{"compound": "GeSn3O8", "space_group": "No. 12", "method": "DFT (r2SCAN)", "elastic Debye temperature [K]": 586.8}
{"compound": "Mo3Al5", "space_group": "No. 65", "method": "GAM", "elastic Debye temperature [K]": 516.0}